DFT results

Within r2SCAN+rVV10, the (101) facet of KLa3SnTe3 [No. 11] is found to have a specific surface energy of 0.53 J/m².
ScZrBi [No. 139] was studied in r2SCAN+rVV10, where its computed energy band gap equals 0.00 eV.